{"formula": "Ni2In", "sg": "Fd-3m", "case": "on the lattice of Cu2In", "xc": "LDA", "magnetic moment per atom [μB/atom]": 0.0}
{"formula": "HfPdCuGe2", "sg": "I-4m2", "xc": "SevenNet-l3i5 (machine-learned potential)", "atomic volume [Å³ per atom]": 16}